First-principles data

niobium antimonide (Nb3Sb) (space group Pm-3n, cubic), neutral vacancy on the niobium sublattice, supercell size: 32 atoms / r2SCAN / mean radial displacement of the defect's first coordination shell (positive outward): 0.005 Å / max. displacement of host atoms: 0.049 Å
ordered In0.2Al0.8Sb (space group I-4m2, tetragonal), neutral aluminum-on-antimony antisite (site 3 of 3), supercell size: 30 atoms / r2SCAN / mean radial displacement of the defect's first coordination shell (positive outward): -0.062 Å / max. displacement of host atoms: 0.088 Å
OsCl4 (space group Cmmm), neutral Cl vacancy (2-fold site), 30-atom cell / r2SCAN+D3(BJ) / mean radial displacement of the defect's first coordination shell (positive outward): 0.011 Å / max. displacement of host atoms: 0.181 Å
copper cadmium aluminum sulfide (CuCdAlS3) (space group Cm, monoclinic), neutral cadmium-on-aluminum antisite, supercell size: 36 atoms / PBEsol / mean radial displacement of the defect's first coordination shell (positive outward): 0.201 Å / max. displacement of host atoms: 0.213 Å
WPd5Cu4 (space group P4/mmm), neutral W-on-Cu antisite (site 1 of 2), 40-atom cell / r2SCAN / mean radial displacement of the defect's first coordination shell (positive outward): 0.011 Å / max. displacement of host atoms: 0.105 Å
Zr-Ru-Pd compound Zr2RuPd (space group P4/mmm, tetragonal), neutral zirconium-on-palladium antisite, supercell size: 32 atoms / r2SCAN / mean radial displacement of the defect's first coordination shell (positive outward): 0.028 Å / max. displacement of host atoms: 0.043 Å
Ta-W-Mo compound TaW5Mo2 (space group Pbam, orthorhombic), neutral vacancy on the tantalum sublattice, supercell size: 32 atoms / r2SCAN / mean radial displacement of the defect's first coordination shell (positive outward): -0.033 Å / max. displacement of host atoms: 0.034 Å
Mg3Cd2HgTe6 (space group P3m1), neutral Cd-on-Mg antisite (site 3 of 3), 48-atom cell / r2SCAN / mean radial displacement of the defect's first coordination shell (positive outward): 0.037 Å / max. displacement of host atoms: 0.038 Å
Mg-Cu-Zn compound MgCu3Zn9 (space group P-1, triclinic), neutral vacancy on the copper sublattice (next to 2 Cu and 8 Zn), supercell size: 26 atoms / r2SCAN / mean radial displacement of the defect's first coordination shell (positive outward): -0.056 Å / max. displacement of host atoms: 0.134 Å
ordered Ba1.5Ca0.5Mg (space group P4/mmm, tetragonal), neutral vacancy on the calcium sublattice, supercell size: 24 atoms / r2SCAN / mean radial displacement of the defect's first coordination shell (positive outward): -0.025 Å / max. displacement of host atoms: 0.055 Å
Pt-Ag-Zn compound Pt4AgZn5 (space group P4/mmm, tetragonal), neutral vacancy on the zinc sublattice (site 2 of 3), supercell size: 40 atoms / r2SCAN / mean radial displacement of the defect's first coordination shell (positive outward): -0.035 Å / max. displacement of host atoms: 0.093 Å
strontium tantalum titanium oxide (Sr3TaTi2O9) (space group P-3m1, trigonal), neutral vacancy on the oxygen sublattice (next to 2 Ti), supercell size: 30 atoms / r2SCAN / mean radial displacement of the defect's first coordination shell (positive outward): 0.013 Å / max. displacement of host atoms: 0.131 Å